DFT results

formula; space group; system; method; remark; result; observed
orthorhombic ZrIrP; Pnma; B incorporated on the P sublattice, 1 in 8; PBEsol; -; substitution energy E_sub 1.41 eV; -
tetragonal Rh2In2Sn; P4/mbm; (101) facet, 11.4 Å film; PBEsol; -; surface formation energy 1.26 J/m^2; -
trigonal Co2PtNiCu4; P3m1; (11-20) facet, 5.1 Å film; HISS; -; magnetic moment 0.60 Bohr magnetons per atom; -
Hf2CuGa; Fm-3m; -; r2SCAN+SOC; -; density of states within about 0.4 eV of the Fermi energy 0.450 states/eV per atom; -
monoclinic Ge2TeSeS5; Cm; -; HSE06; doubtful: it includes the strain energy of another functional's geometry; Ge2TeSe6–Ge2TeS6 mixing energy (C2/m endmembers as reference) 11.06 meV per atom; -
Mg2Zn5O7; C2/m; In substituting for Zn (site 1 of 3), 1 in 15; vdW-DF2; doubtful: it includes the strain energy of another functional's geometry; substitution energy E_sub 1.93 eV; -
orthorhombic Ta3Al; Cmcm; (010) facet, 4.7 Å film; r2SCAN; -; computed VBM–CBM gap 0.00 eV; bulk Ta3Al (phase not stated): band gap 0 eV (metallic, no gap)
tetragonal TiTaW6; P4/mmm; Pb incorporated on the Ta sublattice, 1 in 4; OFR2; -; density of states within about 0.4 eV of the Fermi energy 0.619 states/eV per atom; -
monoclinic La2YLuO6; P2_1/c; S incorporated on the O sublattice (site 2 of 3), 8.33% S; HSE06; -; "computed largest Eg near the Fermi energy 5.279 eV; computed HOMO-LUMO energy gap ΔEHL 5.279 eV"; -
monoclinic K5H3F2; C2/m; (010) facet, 3.8 Å film; HSE06; -; E_vac − E_VBM 4.04 eV; -
trigonal TlAlMo2O8; P-3m1; -; HSE06; -; computed Eg (direct) 5.335 eV; -
rhombohedral Sr2AsI; R-3m; (11-20) facet, 13.7 Å film; PBEsol+D3; -; E_vac − E_VBM 3.18 eV; -
cubic K2HfTaO6; Fm-3m; La incorporated on the K sublattice, 1 in 8; PET-OMAD-S (machine-learned potential); -; substitution energy E_sub -6.22 eV; -
tetragonal Zr2Pd2InSb; I-42d; Ir incorporated on the Pd sublattice, 1 in 8; HSE06; doubtful: the k-mesh, or the interpolation on it, may be too coarse; computed largest Eg near the Fermi energy 0.646 eV; -
tetragonal Rb2ZrCl4Br2; I4/m; Ta incorporated on the Zr sublattice, 1 in 4; SCAN0; -; "computed HOMO-LUMO energy gap ΔEHL 2.700 eV; net spin magnetic moment per cell 1 μ_B; highest spin moment of any atom 0.745 μ_B"; -
CdZn4O5; I-4; -; PBEsol; doubtful: the gap is so narrow that the bands may be inverted; direction-averaged hole mass mh (harmonic mean) 0.197 m₀; -
TiSn2PtS8; P-3m1; Bi substituting for Sn, 1 in 6; r2SCAN+D3(BJ); -; "unit-cell edge length a 3.591 Å; c lattice constant 22.79 Å; average distance from the dopant site to its 6 nearest neighbors 2.680 Å; ΔV_atom/V_atom 0.970 %"; -
hexagonal BaNbO3; P6_3/mmc; Sb incorporated on the Nb sublattice, 1 in 8; BLYP; doubtful: it includes the strain energy of another functional's geometry; substitution energy E_sub 4.42 eV; -
orthorhombic Sc4BiTe3; Pmm2; -; HSE06; -; computed VBM–CBM gap 0.00 eV; -
PtNi3; R-3m; (11-20) surface, 7.8 Å film; LDA; -; magnetic moment 0.60 Bohr magnetons per atom; -
TiRhPtZn; I-4m2; (100) surface, 4.0 Å film; HSE06; doubtful: it includes the strain energy of another functional's geometry; surface formation energy 2.14 J/m^2; -
monoclinic LiH3Se2O6; Pc; neutral missing O atom (site 4 of 6), 48-atom cell; HSE06; -; "computed largest Eg near the Fermi energy 5.638 eV; computed HOMO-LUMO energy gap ΔEHL 5.638 eV"; undoped LiH3Se2O6 (Pc): optical gap 4.9 eV (single crystal, 293 K, optical absorption edge)
tetragonal Nb8Ir; I4/mmm; (110) facet, 6.8 Å film; r2SCAN; -; surface formation energy 2.60 J/m^2; -
trigonal Mn3Rh2Pt; P-3m1; (10-10) facet, 7.4 Å film; HSE06; -; work function 4.20 eV; -